Simulation summary

We ran DFT-HSE06 on tetragonal Br2Cl4CsKMn in I-4m2 and found that its formation energy per atom is -1.43 eV atom⁻¹.
When rhombohedral ordered InP0.8As0.2 in R-3m is calculated with DFT-HSE06 (remark: doubtful: it includes the strain energy of another functional's geometry), the formation energy per atom is -0.03 eV atom⁻¹.
We ran OFR2 on cubic Cu3V in Fm-3m and found that its formation energy per atom is 0.15 eV atom⁻¹.
We ran OFR2 on cubic Cr3Fe in Pm-3n (remark: doubtful) and found that its formation energy per atom is 0.11 eV atom⁻¹.
When triclinic GeSe3Tl2 in P-1 is calculated with optB88-vdW (remark: doubtful: it includes the strain energy of another functional's geometry), the formation energy per atom is -0.39 eV atom⁻¹.
We ran DFT-PBEsol on monoclinic AgCl3K in C2/c and found that its formation energy per atom is -1.05 eV atom⁻¹.
We ran DFT-r2SCAN on tetragonal AuGaS2 in I-42d and found that its formation energy per atom is -0.45 eV atom⁻¹.
When tetragonal InNi2Pt in I-4m2 is calculated with DFT-PBEsol, the formation energy per atom is -0.20 eV atom⁻¹.
We ran LAK on tetragonal silver indium selenide in P42/m and found that its formation energy per atom is -0.50 eV atom⁻¹. Experimentally, AgInSe2 (I-42d) has a formation enthalpy of -241.8 kJ/mol, or -0.6265 eV/atom.
We ran LAK on rhombohedral BaBiBrCa in R-3m and found that its formation energy per atom is -1.61 eV atom⁻¹.
We ran DFT-HSE06 on tetragonal Mg4SSb2 in I4/mmm and found that its formation energy per atom is -0.62 eV atom⁻¹.
We ran RPA@r2SCAN on hexagonal CsFO3PbSi in P-6m2 and found that its formation energy per atom is -2.18 eV atom⁻¹.
When tetragonal AuBiSr in P4/nmm is calculated with r2SCAN+SOC (remark: doubtful: it includes the strain energy of another functional's geometry), the formation energy per atom is -0.70 eV atom⁻¹.
We ran DFT-r2SCAN on cubic Ag7Cd in Fm-3m and found that its formation energy per atom is -0.03 eV atom⁻¹.
When Co3PtCu4 in P2/m is calculated with PET-OMat-S (machine-learned potential), the formation energy per atom is 0.07 eV atom⁻¹.
We ran vdW-DF3-opt2 on rhombohedral N2PbZr in R-3m and found that its formation energy per atom is -0.79 eV atom⁻¹.